First-principles data

CaO(100) with a TiSi2(001) (Fddd) overlayer; r2SCAN+rVV10; smallest cross-interface atomic separation: 2.01 Å; dipole-induced potential shift at the interface: 2.38 eV